crystal, space group, case, functional, remark, defect formation energy [eV]
BeSiAsP, "Cc, No. 9", "neutral missing Si atom (v_Si), Si-rich conditions", r2SCAN meta-GGA, ends as As on Si's site beside a vacancy of As, 3.18
YMn6Ge6, P6/mmm, "neutral Mn vacancy, Mn-rich", r2SCAN meta-GGA, -, 1.56
sulphotsumoite (Bi3Te2S), -, "neutral missing S atom (v_S), S-rich conditions", r2SCAN+rVV10, -, 1.76
MoP2, "Cmc21, No. 36", "neutral missing Mo atom (v_Mo), Mo-rich conditions", r2SCAN meta-GGA, -, 3.82
Mg3Ni20B6, Fm-3m, "neutral B vacancy, B-rich", r2SCAN meta-GGA, -, 2.58
monoclinic ZrO2, P21/c, "neutral O vacancy, site 4e at 0.05 0.74 0.52, O-rich", r2SCAN meta-GGA, -, 6.49
GeAsSe, "Pnna, No. 52", "neutral missing Ge atom (v_Ge), Wyckoff 4c, x = 0.25, y = 0, z = 0.23, germanium-rich", r2SCAN+rVV10, -, 1.57
BaTa2O6, "Pbam, No. 55", "neutral missing O atom (v_O), 4h site at (0.2, 0.54, 0.5), O-rich conditions", r2SCAN meta-GGA, -, 6.06